Relaxed structures from a DFT study of these cases:
- C on Ga's site with added H near the interface of Si3N4 on the polar faces of GaN
- C on Ga's site near the interface of Si3N4 on the polar faces of GaN

They can include metastable forms and reference structures, such as a clean host or a free molecule. Learned potentials proposed many of the starting structures, and made any amorphous part.

A periodic cell (CGa74H21N146Si50, net moment 1 μB), relaxed in HSE06:
292
Lattice="11.4786 0 0 -0.4415 11.4701 0 -0.2932 -0.2245 23.9293" pbc="T T T"
H 7.282 10.285 0.026
N 10.171 1.233 0.447
N 0.038 6.632 0.531
N 9.19 4.408 0.68
N 7.006 1.962 0.825
N 3.851 2.712 0.839
N 0.773 3.569 0.83
N 6.144 4.979 0.767
N 2.18 8.857 0.843
N 10.55 9.637 0.798
N 4.315 11.086 0.776
N 1.699 0.431 0.861
N 3.071 5.774 0.888
N 8.318 7.357 0.933
N 5.281 8.076 0.912
N 7.433 10.397 1.015
Ga 8.751 2.499 1.261
Ga 9.244 10.972 1.333
Ga 0.416 1.68 1.362
Ga 5.703 3.171 1.418
Ga 10.959 4.874 1.413
Ga 4.768 6.259 1.431
Ga 1.792 7.027 1.366
Ga 10.148 7.839 1.358
Ga 0.854 10.181 1.403
Ga 6.544 0.263 1.456
Ga 3.388 0.9 1.46
Ga 2.594 4.08 1.47
Ga 7.857 5.561 1.465
Ga 3.932 9.336 1.503
Ga 7.015 8.612 1.577
N 0.368 1.729 3.342
N 8.814 2.496 3.282
N 10.98 4.82 3.336
N 10.122 7.836 3.32
N 9.233 10.928 3.314
N 6.551 0.183 3.413
N 3.49 0.938 3.413
N 5.67 3.255 3.381
N 2.586 3.989 3.41
N 7.892 5.543 3.385
N 4.838 6.308 3.401
N 1.709 7.081 3.354
N 3.928 9.354 3.424
N 0.828 10.113 3.374
N 7.022 8.604 3.48
Ga 1.696 0.439 3.999
Ga 10.107 1.225 4.008
Ga 7.028 1.986 3.968
Ga 3.917 2.724 4.04
Ga 0.819 3.496 3.999
Ga 9.224 4.26 3.994
Ga 6.126 5.021 4.04
Ga 3.043 5.794 3.983
Ga -0.033 6.587 4.017
Ga 8.369 7.324 4.032
Ga 2.137 8.853 4.031
Ga 10.546 9.635 3.99
Ga 7.473 10.416 4.032
Ga 5.25 8.075 4.078
Ga 4.359 11.148 4.069
N 7.025 1.972 5.943
N 9.226 4.261 5.948
N 3.051 5.782 5.945
N 1.701 0.43 5.977
N 10.107 1.198 5.975
N 3.923 2.723 5.991
N 0.831 3.482 5.951
N 6.15 5.021 5.986
N -0.039 6.556 5.957
N 8.367 7.33 5.973
N 5.257 8.084 6.016
N 2.147 8.862 5.979
N 10.543 9.623 5.95
N 7.473 10.394 5.991
N 4.359 11.145 6.012
Ga 6.574 0.194 6.613
Ga 3.457 0.946 6.637
Ga 0.396 1.71 6.637
Ga 8.781 2.475 6.599
Ga 5.693 3.231 6.607
Ga 2.594 4.004 6.607
Ga 11.004 4.76 6.59
Ga 7.915 5.552 6.606
Ga 4.807 6.282 6.61
Ga 1.741 7.062 6.589
Ga 10.135 7.844 6.608
Ga 7.038 8.601 6.619
Ga 3.912 9.354 6.624
Ga 0.815 10.123 6.646
Ga 9.239 10.884 6.643
N 11.018 4.734 8.521
N 1.769 7.06 8.511
N 10.169 7.841 8.546
N 6.557 0.182 8.575
N 3.444 0.938 8.596
N 0.401 1.69 8.608
N 8.777 2.472 8.554
N 5.689 3.233 8.562
N 2.596 3.991 8.563
N 7.93 5.59 8.566
N 4.824 6.269 8.553
N 7.052 8.596 8.584
N 3.914 9.336 8.563
N 0.798 10.095 8.633
N 9.242 10.857 8.618
Ga 9.246 4.28 9.135
Ga 5.26 8.06 9.146
Ga 10.104 1.192 9.213
Ga 7.009 1.969 9.198
Ga 3.913 2.727 9.226
Ga 6.169 5.016 9.175
Ga 3.044 5.773 9.205
Ga 0.013 6.533 9.166
Ga 8.445 7.375 9.21
Ga 2.148 8.818 9.224
Ga 7.451 10.395 9.214
Ga 4.325 11.121 9.188
Ga 1.698 0.391 9.299
Ga 0.854 3.478 9.257
Ga 10.533 9.562 9.339
N 0.116 6.451 10.998
N 9.238 4.33 11.058
N 6.242 5.019 11.127
N 3.099 5.756 11.142
N 5.28 8.036 11.082
N 4.266 11.073 11.124
N 10.062 1.2 11.156
N 7.003 1.971 11.164
N 3.922 2.717 11.181
N 8.6 7.59 11.217
N 2.154 8.787 11.177
N 7.391 10.433 11.18
N 1.658 0.305 11.281
N 0.863 3.429 11.255
N 10.346 9.447 11.468
Ga 11.022 4.833 11.633
Ga 6.443 0.187 11.728
Ga 8.788 2.56 11.702
Ga 7.997 5.673 11.723
Ga 4.854 6.237 11.712
Ga 6.994 8.643 11.721
Ga 3.928 9.257 11.741
Ga 5.691 3.234 11.775
Ga 1.706 6.98 11.773
Ga 3.449 0.912 11.868
Ga 0.356 1.649 11.874
Ga 2.625 4.023 11.909
C 9.787 8.161 11.922
Ga 9.077 10.99 11.925
Ga 0.881 9.964 12.047
N 9.89 7.888 13.344
H 3.652 1.087 13.447
H 0.189 1.468 13.418
N 6.085 0.058 13.564
N 8.934 2.972 13.553
N 10.766 5.233 13.56
N 8.081 5.806 13.641
N 5.02 6.098 13.612
N 6.925 8.308 13.591
N 1.383 7.142 13.696
N 4.029 8.676 13.742
N 2.946 4.286 13.79
N 5.567 3.146 13.881
N 9 0.023 13.962
H -0.032 4.611 14.025
N 1.524 9.794 13.97
H 6.535 3.401 14.105
Si 9.148 4.596 14.074
Si -0.257 6.891 14.108
Si 8.342 7.46 14.093
H 4.233 9.61 14.126
Si 5.458 7.613 14.198
H 0.431 2.684 14.426
Si 4.539 4.654 14.362
Si 2.357 8.328 14.475
H 9.297 11.002 14.515
Si 5.598 1.374 14.606
Si 6.935 11.22 14.634
Si 8.825 1.747 14.725
N 0.538 3.424 15.123
N 7.248 1.409 15.308
Si 2.162 3.927 15.251
Si 0.885 10.613 15.254
N 1.518 0.818 15.509
N 9.191 4.341 15.736
N 10.663 10.669 15.672
N 3.349 2.761 15.846
N 8.475 7.928 15.786
N 4.645 0.49 15.91
N 10.097 1.859 15.909
N -0.436 6.86 15.9
N 5.685 7.662 15.905
N 6.561 10.199 15.92
N 4.681 4.849 16.092
Si 10.608 3.483 16.15
N 2.793 8.051 16.164
Si -0.103 0.826 16.276
Si 3.012 1.199 16.282
H 9.045 5.13 16.35
N 1.929 5.284 16.368
Si 7.027 8.618 16.412
Si 9.79 7.626 16.848
Si 4.366 7.942 16.897
N 1.277 10.042 16.89
Si 5.253 10.885 16.919
Si 4.51 3.361 16.986
H 6.397 2.081 17.067
Si 0.464 5.808 17.078
Si 3.413 5.412 17.194
Si -0.372 10.222 17.294
N 4.231 9.591 17.515
N 11.06 4.26 17.576
Si 2.498 9.175 17.589
N 5.666 2.375 17.719
H 6.797 6.066 17.819
N 2.583 1.371 17.927
N 10.28 8.94 17.914
N -0.146 0.336 17.997
N 9.386 6.462 18.035
N 4.041 6.713 18.092
N 7.088 8.786 18.129
N 6.832 0.138 18.166
N 3.467 4.024 18.198
H 2.048 0.625 18.342
N 0.586 6.789 18.525
H 8.738 2.173 18.688
Si 7.924 6.012 18.765
Si 2.663 2.743 18.941
Si 7.362 10.38 18.863
Si 10.065 3.919 19.022
Si 5.893 1.296 19.147
N 9.661 2.238 19.103
N 8.355 4.452 19.317
Si 10.559 6.541 19.325
N 2.102 8.86 19.32
Si 10.364 0.708 19.413
N 8.97 10.698 19.484
Si 10.095 9.316 19.619
Si 6.499 8.138 19.697
Si 4.264 6.291 19.809
N 4.974 -0.052 19.947
Si 1.584 7.279 19.901
N 1.288 3.042 19.963
N 10.933 5.013 20.041
N 3.811 2.307 20.121
N 5.415 4.919 20.169
N 2.543 5.875 20.243
N 7.495 6.871 20.222
N 4.892 7.938 20.25
N 9.885 7.786 20.285
N 6.637 9.765 20.299
N 6.398 2.501 20.352
Si 7.109 4.071 20.423
N 2.137 0.33 20.502
Si 1.116 4.675 20.596
N -0.034 9.903 20.566
Si 1.714 10.073 20.567
Si 3.771 0.742 20.798
Si 4.895 3.377 20.755
Si 4.78 9.751 20.789
N 10.989 0.945 21.132
Si 1.13 1.612 21.051
H -0.391 10.716 21.082
Si 8.69 7.378 21.448
N 0.682 7.37 21.52
H 0.134 8.228 21.474
N 3.139 9.895 21.657
Si 7.261 10.098 21.902
N 8.372 0.282 22.152
N 7.366 4.315 22.164
N 0.765 4.837 22.305
N 9.543 6.034 22.347
N 8.198 8.746 22.302
N 4.524 3.635 22.415
N 5.531 10.152 22.387
H 7.573 0.82 22.503
N 4.076 0.94 22.473
Si 9.81 1.261 22.506
N 1.681 2.31 22.534
N 10.125 3.037 22.523
H 5.486 6.117 22.572
Si -0.171 6.243 22.629
Si 8.972 4.401 22.833
Si 5.792 4.721 22.945
Si 3.434 2.407 23.047
Si 0.384 3.36 23.038
Si 4.056 10.829 22.952
H 10.19 9.4 23.709
H 5.03 7.903 23.824
H 1.944 8.64 23.753
H 7.973 7.285 23.853

A periodic cell (CGa74H21N146Si50, net moment 1 μB), relaxed in HSE06:
292
Lattice="11.4786 0 0 -0.4415 11.4701 0 -0.2932 -0.2245 23.9293" pbc="T T T"
H 7.236 10.299 0.014
N 10.155 1.221 0.438
N 0.021 6.619 0.532
N 9.176 4.394 0.674
N 6.986 1.954 0.803
N 3.832 2.703 0.832
N 0.756 3.555 0.826
N 6.124 4.969 0.756
N 2.158 8.847 0.829
N 10.53 9.625 0.784
N 4.297 11.079 0.769
N 1.679 0.42 0.854
N 3.05 5.762 0.867
N 8.298 7.345 0.918
N 5.255 8.066 0.885
N 7.41 10.394 1.002
Ga 8.729 2.488 1.245
Ga 10.126 7.828 1.343
Ga 9.223 10.961 1.314
Ga 6.521 0.262 1.444
Ga 3.369 0.891 1.448
Ga 0.397 1.67 1.352
Ga 5.684 3.161 1.405
Ga 10.943 4.86 1.405
Ga 7.838 5.548 1.447
Ga 4.744 6.249 1.41
Ga 1.777 7.016 1.353
Ga 0.833 10.17 1.389
Ga 2.576 4.072 1.461
Ga 6.988 8.603 1.545
Ga 3.91 9.327 1.484
N 0.345 1.728 3.328
N 8.787 2.489 3.26
N 10.958 4.811 3.322
N 1.687 7.073 3.336
N 10.097 7.829 3.306
N 9.21 10.922 3.296
N 6.52 0.183 3.395
N 3.467 0.934 3.399
N 5.644 3.244 3.363
N 2.562 3.985 3.401
N 7.864 5.529 3.363
N 4.807 6.301 3.376
N 6.989 8.598 3.447
N 3.903 9.351 3.402
N 0.804 10.107 3.365
Ga 1.674 0.441 3.974
Ga 10.082 1.227 3.981
Ga 7.002 1.982 3.957
Ga 3.892 2.72 4.028
Ga 0.795 3.493 3.993
Ga 9.202 4.251 3.973
Ga 6.092 5.013 4.014
Ga 3.018 5.789 3.977
Ga -0.054 6.576 3.994
Ga 8.332 7.314 3.994
Ga 2.119 8.841 4.006
Ga 10.519 9.628 3.969
Ga 7.438 10.411 3.992
Ga 5.218 8.067 4.052
Ga 4.333 11.142 4.055
N 10.084 1.211 5.947
N 6.998 1.969 5.928
N 0.803 3.483 5.945
N 9.206 4.252 5.918
N 3.015 5.785 5.938
N -0.062 6.545 5.93
N 8.315 7.315 5.926
N 10.514 9.619 5.949
N 7.433 10.397 5.942
N 1.679 0.445 5.952
N 3.892 2.724 5.978
N 6.101 5.011 5.95
N 5.215 8.077 5.983
N 2.129 8.853 5.952
N 4.33 11.141 5.998
Ga 10.08 7.799 6.535
Ga 6.545 0.193 6.601
Ga 3.438 0.951 6.624
Ga 0.369 1.715 6.629
Ga 8.751 2.479 6.589
Ga 5.663 3.228 6.595
Ga 2.566 4.008 6.603
Ga 10.972 4.759 6.586
Ga 7.869 5.525 6.559
Ga 4.775 6.279 6.602
Ga 1.707 7.063 6.589
Ga 6.992 8.604 6.573
Ga 3.889 9.35 6.616
Ga 0.827 10.135 6.568
Ga 9.181 10.91 6.562
N 8.753 2.463 8.542
N 5.655 3.217 8.543
N 10.982 4.753 8.52
N 7.872 5.528 8.48
N 4.786 6.27 8.543
N 1.719 7.079 8.515
N 10.084 7.804 8.48
N 6.986 8.621 8.502
N 6.538 0.177 8.563
N 3.425 0.943 8.58
N 0.374 1.699 8.604
N 2.564 4.004 8.559
N 3.876 9.342 8.554
N 0.807 10.123 8.579
N 9.193 10.886 8.559
Ga 10.511 9.576 8.86
Ga 9.202 4.283 9.125
Ga 5.231 8.063 9.143
Ga 10.078 1.204 9.217
Ga 6.982 1.964 9.194
Ga 3.884 2.738 9.215
Ga 6.13 5.001 9.169
Ga 3.006 5.79 9.212
Ga -0.045 6.559 9.184
Ga 8.308 7.319 9.165
Ga 2.125 8.827 9.237
Ga 7.419 10.371 9.207
Ga 4.307 11.124 9.18
Ga 1.687 0.424 9.294
Ga 0.819 3.501 9.256
N 9.204 4.319 11.05
N 0.047 6.535 11.022
N 8.23 7.349 11.002
N 6.15 4.952 11.118
N 5.212 8.048 11.075
N 4.261 11.086 11.12
N 10.045 1.205 11.159
N 6.985 1.949 11.162
N 3.885 2.744 11.168
N 3.043 5.795 11.152
N 2.123 8.844 11.197
N 7.408 10.401 11.175
N 1.702 0.402 11.273
N 0.823 3.48 11.25
Ga 10.967 4.895 11.62
Ga 6.448 0.155 11.725
Ga 8.763 2.572 11.699
Ga 7.905 5.658 11.674
Ga 4.825 6.238 11.699
Ga 7.005 8.554 11.664
Ga 3.922 9.265 11.742
Ga 5.657 3.211 11.766
Ga 1.651 7.036 11.795
Ga 3.483 0.968 11.855
Ga 0.34 1.693 11.865
Ga 2.593 4.057 11.91
Ga 9.005 11.067 12.019
N 10.511 9.808 12.135
Ga 1.034 10.133 12.131
C 10.611 8.721 12.8
H 3.727 1.117 13.449
H 0.188 1.483 13.408
N 6.088 0.044 13.568
N 8.921 2.974 13.559
N 10.809 5.206 13.588
N 8.152 5.832 13.621
N 5.041 6.093 13.607
N 10.058 7.884 13.619
N 6.962 8.318 13.589
N 2.946 4.281 13.8
N 1.448 7.126 13.762
N 4.073 8.671 13.755
N 5.557 3.135 13.872
N 8.98 0.048 13.997
H -0.009 4.528 14
N 1.651 9.828 14.028
H 6.531 3.376 14.084
Si 9.168 4.594 14.076
Si 8.351 7.455 14.11
H 4.283 9.609 14.125
Si 5.496 7.607 14.193
Si -0.132 6.774 14.27
Si 4.548 4.65 14.356
H 0.453 2.649 14.46
Si 2.426 8.33 14.508
H 9.29 11.027 14.526
Si 5.566 1.363 14.594
Si 8.799 1.765 14.749
Si 6.92 11.225 14.658
N 0.555 3.394 15.153
N 7.219 1.414 15.321
Si 2.179 3.907 15.267
Si 0.928 10.602 15.292
N 1.52 0.809 15.526
N 9.21 4.327 15.741
N 10.691 10.635 15.679
N 3.369 2.739 15.85
N 8.492 7.901 15.814
N 4.643 0.464 15.922
N 10.093 1.84 15.918
N 5.707 7.649 15.909
N 6.574 10.189 15.938
N -0.393 6.78 16.001
N 4.693 4.833 16.091
Si 10.618 3.459 16.169
N 2.82 8.028 16.197
Si -0.107 0.8 16.28
Si 3.018 1.183 16.296
H 9.049 5.105 16.365
N 1.942 5.25 16.403
Si 7.043 8.604 16.426
Si 9.805 7.587 16.884
Si 4.396 7.923 16.917
N 1.3 10.029 16.925
Si 5.26 10.87 16.934
Si 4.529 3.344 16.989
H 6.398 2.049 17.065
Si 3.438 5.396 17.204
Si 0.489 5.741 17.158
Si -0.357 10.197 17.308
N 4.253 9.571 17.542
N 11.065 4.211 17.612
Si 2.522 9.152 17.615
N 5.678 2.353 17.725
H 6.806 6.045 17.83
N 2.58 1.361 17.935
N 10.303 8.908 17.932
N -0.152 0.312 18.002
N 9.393 6.433 18.069
N 4.071 6.691 18.109
N 7.096 8.766 18.143
N 6.843 0.122 18.18
N 3.49 4.006 18.206
H 2.034 0.62 18.346
N 0.598 6.745 18.581
H 8.731 2.139 18.689
Si 7.925 5.988 18.784
Si 2.671 2.732 18.944
Si 7.367 10.36 18.875
Si 10.058 3.884 19.049
N 9.646 2.205 19.123
Si 5.899 1.277 19.154
N 8.352 4.425 19.331
N 2.112 8.833 19.341
Si 10.362 0.681 19.421
Si 10.56 6.51 19.363
N 8.976 10.667 19.494
Si 10.104 9.291 19.634
Si 6.501 8.12 19.709
Si 4.275 6.27 19.825
Si 1.597 7.256 19.939
N 4.976 -0.072 19.95
N 1.296 3.026 19.968
N 3.814 2.288 20.121
N 10.926 4.977 20.069
N 5.424 4.897 20.178
N 7.495 6.852 20.235
N 2.559 5.854 20.269
N 9.889 7.766 20.308
N 4.897 7.92 20.268
N 6.637 9.747 20.308
N 6.397 2.477 20.363
Si 7.106 4.046 20.432
N 2.137 0.311 20.501
Si 1.12 4.653 20.61
N -0.028 9.881 20.581
Si 1.718 10.055 20.575
Si 3.77 0.725 20.797
Si 4.895 3.357 20.759
Si 4.781 9.734 20.795
Si 1.129 1.593 21.05
N 10.989 0.925 21.135
H -0.385 10.695 21.094
N 0.687 7.353 21.546
Si 8.686 7.362 21.46
H 0.143 8.213 21.496
N 3.14 9.88 21.664
Si 7.26 10.083 21.907
N 8.367 0.269 22.144
N 7.359 4.298 22.168
N 0.764 4.82 22.316
N 8.195 8.732 22.311
N 4.513 3.623 22.413
N 9.537 6.016 22.352
N 5.53 10.141 22.393
H 7.565 0.811 22.481
N 4.071 0.929 22.471
Si 9.803 1.246 22.501
N 1.672 2.293 22.533
N 10.117 3.021 22.516
H 5.483 6.107 22.561
Si -0.177 6.224 22.638
Si 8.964 4.385 22.831
Si 5.781 4.71 22.937
Si 3.423 2.395 23.042
Si 0.374 3.341 23.035
Si 4.051 10.82 22.95
H 1.919 8.628 23.738
H 10.169 9.386 23.695
H 7.957 7.275 23.838
H 4.997 7.891 23.797

A periodic cell (CGa74H21N146Si50, charge -1), relaxed in HSE06:
292
Lattice="11.4786 0 0 -0.4415 11.4701 0 -0.2932 -0.2245 23.9293" pbc="T T T"
H 7.228 10.283 0.016
N 10.156 1.221 0.441
N 0.022 6.617 0.535
N 9.178 4.395 0.677
N 1.673 0.414 0.85
N 6.986 1.947 0.81
N 3.834 2.699 0.837
N 0.758 3.552 0.829
N 6.128 4.965 0.766
N 2.15 8.841 0.84
N 10.525 9.62 0.792
N 4.297 11.073 0.768
N 3.043 5.757 0.878
N 8.294 7.342 0.923
N 5.251 8.062 0.899
N 7.406 10.384 1.003
Ga 8.73 2.481 1.258
Ga 9.219 10.956 1.327
Ga 0.394 1.663 1.369
Ga 5.684 3.154 1.415
Ga 10.945 4.856 1.418
Ga 4.739 6.242 1.423
Ga 1.77 7.011 1.378
Ga 10.123 7.824 1.358
Ga 0.825 10.167 1.406
Ga 6.52 0.253 1.457
Ga 3.36 0.884 1.456
Ga 2.575 4.064 1.476
Ga 7.84 5.546 1.463
Ga 3.901 9.323 1.494
Ga 6.987 8.597 1.564
N 0.332 1.709 3.344
N 8.78 2.472 3.271
N 10.95 4.801 3.335
N 10.086 7.817 3.314
N 9.198 10.909 3.303
N 6.508 0.167 3.405
N 3.446 0.917 3.407
N 5.63 3.229 3.37
N 2.548 3.969 3.411
N 7.856 5.519 3.377
N 4.794 6.286 3.384
N 1.67 7.062 3.357
N 3.882 9.338 3.411
N 0.786 10.095 3.372
N 6.981 8.586 3.464
Ga 1.654 0.416 4.015
Ga 10.07 1.203 4.015
Ga 6.99 1.968 3.969
Ga 3.876 2.7 4.044
Ga 0.781 3.474 4.013
Ga 9.193 4.235 3.987
Ga 6.08 4.998 4.025
Ga 3.002 5.774 3.994
Ga -0.075 6.569 4.028
Ga 8.33 7.304 4.026
Ga 2.093 8.835 4.039
Ga 10.504 9.615 3.999
Ga 7.434 10.4 4.021
Ga 5.203 8.054 4.061
Ga 4.316 11.129 4.066
N 6.975 1.953 5.933
N 9.189 4.227 5.926
N 2.993 5.757 5.948
N 1.642 0.399 5.988
N 10.06 1.172 5.979
N 3.864 2.692 5.991
N 0.779 3.455 5.961
N 6.081 4.988 5.955
N -0.095 6.537 5.963
N 8.31 7.301 5.954
N 5.187 8.056 5.985
N 2.088 8.842 5.982
N 10.487 9.599 5.953
N 7.422 10.383 5.966
N 4.301 11.123 6.003
Ga 6.517 0.176 6.605
Ga 8.732 2.451 6.603
Ga 5.636 3.204 6.608
Ga 2.541 3.979 6.622
Ga 10.952 4.741 6.605
Ga 7.854 5.504 6.565
Ga 4.755 6.257 6.608
Ga 1.684 7.042 6.606
Ga 10.069 7.823 6.631
Ga 6.969 8.585 6.578
Ga 3.857 9.331 6.625
Ga 3.397 0.915 6.652
Ga 0.345 1.682 6.665
Ga 0.751 10.093 6.679
Ga 9.182 10.857 6.655
N 10.963 4.722 8.534
N 7.845 5.492 8.478
N 4.764 6.237 8.544
N 1.707 7.04 8.523
N 6.95 8.595 8.495
N 6.481 0.172 8.554
N 3.363 0.9 8.606
N 0.344 1.658 8.638
N 8.72 2.443 8.551
N 5.612 3.189 8.554
N 2.533 3.964 8.574
N 10.067 7.821 8.56
N 3.85 9.317 8.555
N 9.167 10.836 8.625
N 0.716 10.055 8.668
Ga 9.181 4.261 9.132
Ga 5.205 8.033 9.14
Ga 10.035 1.166 9.228
Ga 6.95 1.944 9.2
Ga 3.841 2.688 9.233
Ga 6.106 4.971 9.176
Ga 2.987 5.75 9.215
Ga -0.069 6.542 9.189
Ga 8.286 7.293 9.152
Ga 2.097 8.797 9.245
Ga 7.361 10.361 9.182
Ga 4.261 11.097 9.191
Ga 0.789 3.458 9.284
Ga 1.627 0.339 9.357
Ga 10.426 9.535 9.404
N 0.088 6.484 11.021
N 8.15 7.299 10.975
N 9.194 4.313 11.053
N 6.129 4.904 11.126
N 5.201 8.007 11.066
N 7.235 10.41 11.126
N 4.189 11.063 11.13
N 9.981 1.193 11.169
N 6.952 1.942 11.169
N 3.836 2.665 11.187
N 3.06 5.72 11.151
N 2.188 8.756 11.185
N 0.797 3.412 11.285
N 1.603 0.242 11.353
N 10.004 9.558 11.472
Ga 10.966 4.867 11.631
Ga 6.983 8.556 11.623
Ga 6.353 0.167 11.718
Ga 8.734 2.576 11.706
Ga 7.881 5.633 11.679
Ga 4.827 6.211 11.698
Ga 3.937 9.233 11.736
Ga 5.604 3.175 11.762
Ga 1.702 6.973 11.782
Ga 3.379 0.885 11.896
Ga 0.285 1.603 11.896
Ga 2.577 3.999 11.917
Ga 8.862 11.025 11.898
Ga 1.016 9.862 12.227
C 10.695 8.899 12.417
H 0.112 1.472 13.448
N 10.171 8.118 13.429
H 3.663 1.09 13.47
N 6.074 0.064 13.575
N 8.927 3.035 13.56
N 10.828 5.311 13.585
N 8.22 5.931 13.598
N 5.092 6.097 13.606
N 6.999 8.381 13.558
N 1.507 7.164 13.742
N 2.971 4.299 13.798
N 4.135 8.665 13.76
N 8.987 0.052 13.937
N 5.562 3.135 13.88
H 0.035 4.676 14.019
Si 8.468 7.588 13.985
H 6.545 3.373 14.053
Si 9.199 4.67 14.07
H 4.345 9.611 14.108
N 1.762 9.839 14.091
Si -0.114 6.936 14.188
Si 5.566 7.614 14.178
H 0.458 2.704 14.414
Si 4.573 4.665 14.353
H 9.303 11.028 14.448
Si 2.499 8.332 14.523
Si 5.593 1.382 14.609
Si 6.936 11.236 14.625
Si 8.827 1.786 14.713
N 0.572 3.433 15.124
N 7.256 1.426 15.299
Si 2.198 3.931 15.259
Si 0.991 10.62 15.309
N 1.556 0.835 15.526
N 9.234 4.377 15.732
N 8.572 8.003 15.734
N 10.746 10.651 15.675
N 4.673 0.496 15.94
N 10.119 1.863 15.889
N 3.386 2.768 15.859
N -0.355 6.869 15.949
N 5.77 7.662 15.901
N 6.6 10.219 15.924
Si 10.637 3.49 16.139
N 4.716 4.858 16.091
N 2.875 8.028 16.212
Si -0.077 0.824 16.255
Si 3.047 1.21 16.302
H 9.112 5.162 16.356
N 1.966 5.277 16.393
Si 7.103 8.638 16.386
Si 9.842 7.651 16.84
Si 4.459 7.937 16.914
Si 5.294 10.891 16.927
Si 4.55 3.373 16.99
N 1.353 10.062 16.951
H 6.425 2.082 17.062
Si 0.506 5.797 17.11
Si 3.459 5.425 17.198
Si -0.311 10.231 17.309
N 4.302 9.584 17.543
N 11.085 4.252 17.581
Si 2.57 9.161 17.616
N 5.707 2.387 17.725
H 6.828 6.069 17.804
N 2.609 1.387 17.941
N 10.339 8.946 17.926
N -0.126 0.348 17.988
N 9.415 6.48 18.024
N 4.116 6.706 18.108
N 7.144 8.79 18.117
N 6.875 0.148 18.174
N 3.511 4.035 18.208
H 2.07 0.642 18.352
N 0.622 6.778 18.555
H 8.757 2.169 18.678
Si 7.954 6.019 18.75
Si 2.693 2.76 18.945
Si 7.4 10.383 18.861
Si 10.084 3.916 19.021
Si 5.929 1.301 19.148
N 9.674 2.236 19.106
N 8.376 4.458 19.311
Si 10.581 6.542 19.326
N 2.148 8.845 19.343
Si 10.388 0.71 19.407
N 9.004 10.696 19.488
Si 10.13 9.315 19.623
Si 6.53 8.143 19.684
Si 4.3 6.289 19.821
N 5.002 -0.045 19.945
Si 1.615 7.273 19.929
N 1.312 3.046 19.964
N 10.947 5.01 20.044
N 3.83 2.314 20.129
N 5.443 4.917 20.185
N 7.52 6.871 20.209
N 2.577 5.874 20.262
N 9.91 7.786 20.289
N 4.928 7.941 20.259
N 6.662 9.767 20.291
N 6.423 2.505 20.357
Si 7.126 4.083 20.421
N 2.161 0.328 20.5
Si 1.132 4.673 20.603
N -0.002 9.899 20.574
Si 1.744 10.07 20.57
Si 3.794 0.746 20.794
Si 4.92 3.374 20.764
Si 4.807 9.752 20.786
Si 1.149 1.611 21.046
N 11.008 0.945 21.128
H -0.358 10.715 21.086
Si 8.707 7.374 21.443
N 0.702 7.364 21.542
H 0.157 8.224 21.492
N 3.165 9.894 21.657
Si 7.28 10.095 21.897
N 8.385 0.28 22.139
N 7.373 4.319 22.164
N 0.771 4.828 22.31
N 9.551 6.027 22.343
N 8.214 8.742 22.296
N 4.532 3.631 22.419
N 5.552 10.157 22.384
H 7.585 0.813 22.494
N 4.09 0.939 22.471
Si 9.819 1.256 22.503
N 1.688 2.306 22.532
N 10.129 3.031 22.519
H 5.495 6.115 22.577
Si -0.166 6.234 22.638
Si 8.975 4.396 22.835
Si 5.796 4.717 22.947
Si 4.068 10.827 22.949
Si 3.437 2.401 23.046
Si 0.386 3.35 23.038
H 10.161 9.381 23.704
H 7.954 7.266 23.842
H 4.996 7.884 23.811
H 1.905 8.616 23.75
